Computed values

* Ag2BiCuAl4O12 (space group Pmmm): r²SCAN calculated VBM–CBM gap 0.83 eV
* K2Y2S3 (space group R-3m): rev-vdW-DF2 heat of formation -1.75 eV atom⁻¹
* TiTe (space group P6_3/mmc): r2SCAN+rVV10 magnetic moment per atom 0.00 μB/atom
* Li2Ba2AgAsTe2 (space group P63/mmc), neutral Te vacancy: r2SCAN+rVV10 change in net spin moment caused by a single vacancy 0.00 μ_B